{"formula": "Rh on CdTe(001)", "xc": "r²SCAN with HSE06 band edges", "remark": "this method failed a lab check: a barrier's change between two contacts on one III–V crystal; this method failed a lab check: a barrier's change between two nitrides or other such compounds on Si or Ge", "electron barrier [eV]": 0.38, "hole barrier [eV]": 0.86}
{"formula": "Ag(111) on HfO2(001) (tetragonal zirconia structure)", "xc": "r²SCAN+rVV10 with HSE06 band edges", "electron barrier [eV]": 1.50}